At the r2SCAN level, HfZr$_2$Al (space group P4/mmm, No. 123) shows a density of 7.778 g/cm³, a mean distance to the nearest neighbour of 3.082 Å, a lattice constant a of 4.359 Å, a lattice constant c of 4.359 Å and a mean distance from the Hf site to its 12 nearest neighbours of 3.082 Å. At the r2SCAN level, Zr5NbAu2 (space group P-4m2) shows a density of 9.645 g/cm³, a mean distance to the nearest neighbour of 2.789 Å, a lattice constant a of 5.469 Å, a lattice constant c of 5.428 Å and a mean distance from the Nb site to its 2 nearest neighbours of 2.714 Å.